HSE06 run on LiCa₂InGe₂ in Pnma, (101)-oriented surface, terminated by Li over LiGe, from the bulk band edges finished: ionization potential = 3.23 eV